{"compound": "bare Au(111)", "system": "ordered monolayer of the sulfonic acid C18H38O3S (R-SO3H → RSO3* + ½ H2, R = octadecyl), 3.92 molecules per nm², 2 per cell", "method": "rev-vdW-DF2", "remark": "not checked against measurements; without the herringbone reconstruction", "per-molecule reaction energy ΔE_r (from the uncoated surface and gaseous reactant, ΔE_r < 0 favorable) [eV]": -1.51, "areal reaction energy ΔE/A (uncoated surface and gas as reference, ΔE < 0 favorable) [eV/nm²]": -5.9, "surface work function prior to functionalisation [eV]": 5.49}
{"compound": "pristine (001) surface of β-Mo2N", "system": "ordered monolayer of the carboxylic acid C13H26O2 (R-COOH → RCOO* + ½ H2, R = dodecyl), 5.54 molecules per nm², 1 per cell", "method": "BEEF-vdW on rev-vdW-DF2 geometries", "remark": "not checked against measurements; r2SCAN+rVV10's magnetism here may be an artefact; the uncoated surface has a lower, rebuilt form", "per-molecule reaction energy ΔE_r (from the uncoated surface and gaseous reactant, ΔE_r < 0 favorable) [eV]": -2.65}
{"compound": "bare tetragonal SrTiO3(001), TiO2-ended", "system": "ordered monolayer of the amine C8H19N (R-NH2 → RNH2*, R = octyl), 4.95 molecules per nm², 3 per cell", "method": "BEEF-vdW on rev-vdW-DF2 geometries", "remark": "not checked against measurements", "per-molecule reaction energy ΔE_r (from the uncoated surface and gaseous reactant, ΔE_r < 0 favorable) [eV]": -1.24}
{"compound": "unpassivated (10-10) face of wurtzite ZnO", "system": "ordered monolayer of the sulfonic acid C6H6O3S (R-SO3H → RSO3* + H*, R = phenyl, H* on a surface anion), 2.39 molecules per nm², 2 per cell", "method": "optB88-vdW on rev-vdW-DF2 geometries", "remark": "not checked against measurements", "per-molecule reaction energy ΔE_r (from the uncoated surface and gaseous reactant, ΔE_r < 0 favorable) [eV]": -3.24}
{"compound": "bare m-ZrO2(001) surface", "system": "ordered monolayer of the amine C18H39N (R-NH2 → RNH2*, R = octadecyl), 2.48 molecules per nm², 2 per cell", "method": "BEEF-vdW on rev-vdW-DF2 geometries", "remark": "not checked against measurements; the surface may rebuild to a lower form; includes a rearrangement of the surface", "per-molecule reaction energy ΔE_r (from the uncoated surface and gaseous reactant, ΔE_r < 0 favorable) [eV]": -2.27}
{"compound": "Mo(110) (clean surface)", "system": "ordered monolayer of the phosphonic acid C11H26NO3P (R-PO(OH)2 → RPO3H* + ½ H2, R = 11-aminoundecyl), 3.58 molecules per nm², 1 per cell", "method": "r2SCAN+rVV10 on rev-vdW-DF2 geometries", "remark": "not checked against measurements", "per-molecule reaction energy ΔE_r (from the uncoated surface and gaseous reactant, ΔE_r < 0 favorable) [eV]": -3.84, "surface work function prior to functionalisation [eV]": 4.76}
{"compound": "OH-terminated 4H-SiC(0001), one OH per outermost Si atom", "system": "ordered monolayer of the silanetriol C11H26O3Si (O-H* + R-Si(OH)3 → O-Si(OH)2R* + H2O, R = undecyl), 4.88 molecules per nm², 2 per cell", "method": "optB88-vdW on rev-vdW-DF2 geometries", "remark": "not checked against measurements; on the hexagonally stacked one of this polytype's two terraces; the silanes aren't cross-linked", "per-molecule reaction energy ΔE_r (from the uncoated surface and gaseous reactant, ΔE_r < 0 favorable) [eV]": -1.14}
{"compound": "Ni(111) (clean surface)", "system": "ordered monolayer of the phosphonic acid C12H27O3P (R-PO(OH)2 → RPO3H* + ½ H2, R = dodecyl), 3.21 molecules per nm², 1 per cell", "method": "rev-vdW-DF2", "remark": "not checked against measurements", "per-molecule reaction energy ΔE_r (from the uncoated surface and gaseous reactant, ΔE_r < 0 favorable) [eV]": -2.36, "areal reaction energy ΔE/A (uncoated surface and gas as reference, ΔE < 0 favorable) [eV/nm²]": -7.6, "surface work function prior to functionalisation [eV]": 5.37}
{"compound": "unmodified RuAl (110) surface", "system": "ordered monolayer of the phosphonic acid C8H19O3P (R-PO(OH)2 → RPO3H* + ½ H2, R = octyl), 3.19 molecules per nm², 2 per cell", "method": "r2SCAN+rVV10 on rev-vdW-DF2 geometries", "remark": "not checked against measurements; r2SCAN+rVV10's magnetism here may be an artefact", "per-molecule reaction energy ΔE_r (from the uncoated surface and gaseous reactant, ΔE_r < 0 favorable) [eV]": -2.65, "surface work function prior to functionalisation [eV]": 4.82}
{"compound": "Ir(111) (clean surface)", "system": "ordered monolayer of the alcohol C8H18O (R-OH → RO* + ½ H2, R = octyl), 5.24 molecules per nm², 1 per cell", "method": "BEEF-vdW on rev-vdW-DF2 geometries", "remark": "not checked against measurements; a thicker slab probably binds a little more strongly", "per-molecule reaction energy ΔE_r (from the uncoated surface and gaseous reactant, ΔE_r < 0 favorable) [eV]": -0.05}
{"compound": "unmodified GaN (10-10) surface", "system": "ordered monolayer of the carboxylic acid C11H5F17O2 (R-COOH → RCOO* + H*, R = 1H,1H,2H,2H-perfluorodecyl, H* on a surface anion), 2.43 molecules per nm², 2 per cell", "method": "rev-vdW-DF2", "remark": "not checked against measurements", "per-molecule reaction energy ΔE_r (from the uncoated surface and gaseous reactant, ΔE_r < 0 favorable) [eV]": -4.09, "areal reaction energy ΔE/A (uncoated surface and gas as reference, ΔE < 0 favorable) [eV/nm²]": -10.0}
{"compound": "bare Co(0001)", "system": "ordered monolayer of the phosphonic acid C18H39O3P (R-PO(OH)2 → RPO3H* + ½ H2, R = octadecyl), 3.81 molecules per nm², 1 per cell", "method": "rev-vdW-DF2", "remark": "not checked against measurements", "per-molecule reaction energy ΔE_r (from the uncoated surface and gaseous reactant, ΔE_r < 0 favorable) [eV]": -3.04, "areal reaction energy ΔE/A (uncoated surface and gas as reference, ΔE < 0 favorable) [eV/nm²]": -11.6, "surface work function prior to functionalisation [eV]": 5.23}
{"compound": "Ti(0001) (clean surface)", "system": "ordered monolayer of the thiol C10H5F17S (R-SH → RS* + ½ H2, R = 1H,1H,2H,2H-perfluorodecyl), 2.25 molecules per nm², 1 per cell", "method": "BEEF-vdW on rev-vdW-DF2 geometries", "remark": "not checked against measurements; r2SCAN+rVV10's magnetism here may be an artefact; without spin, though the layer may be magnetic", "per-molecule reaction energy ΔE_r (from the uncoated surface and gaseous reactant, ΔE_r < 0 favorable) [eV]": -3.48}
{"compound": "unmodified MgO (100) surface", "system": "ordered monolayer of the carboxylic acid C5H10O2 (R-COOH → RCOO* + H*, R = butyl, H* on a surface anion), 3.25 molecules per nm², 2 per cell", "method": "r2SCAN+rVV10 on rev-vdW-DF2 geometries", "remark": "not checked against measurements", "per-molecule reaction energy ΔE_r (from the uncoated surface and gaseous reactant, ΔE_r < 0 favorable) [eV]": -1.91}
{"compound": "rutile SnO2, clean (110) surface", "system": "ordered monolayer of the thiol C11H24S (R-SH → RS* + H*, R = undecyl, H* on a surface anion), 4.66 molecules per nm², 2 per cell", "method": "optB88-vdW on rev-vdW-DF2 geometries", "remark": "not checked against measurements; sensitive to the slab's thickness", "per-molecule reaction energy ΔE_r (from the uncoated surface and gaseous reactant, ΔE_r < 0 favorable) [eV]": -2.47}
{"compound": "bare Ta(110)", "system": "ordered monolayer of the sulfonic acid C18H38O3S (R-SO3H → RSO3* + ½ H2, R = octadecyl), 5.21 molecules per nm², 2 per cell", "method": "r2SCAN+rVV10 on rev-vdW-DF2 geometries", "remark": "not checked against measurements", "per-molecule reaction energy ΔE_r (from the uncoated surface and gaseous reactant, ΔE_r < 0 favorable) [eV]": -4.15, "surface work function prior to functionalisation [eV]": 5.00}